Calculated properties

We ran MACE-MPA-0 (machine-learned potential) on Na2TlPBr6 (R-3) and found that its energy of formation is -1.04 eV/atom.
When Zr₂HfS₆ (R-3, No. 148) is calculated with rVV10, the energy of formation is -1.70 eV/atom.
When ordered PbS₀.₂Te₀.₈ (R3m, No. 160) is calculated with r2SCAN, the energy of formation is -0.35 eV/atom.
When Ni₄LiSb (F-43m, No. 216) is calculated with HSE06 (remark: doubtful: it includes the strain energy of another functional's geometry), the energy of formation is -0.03 eV/atom.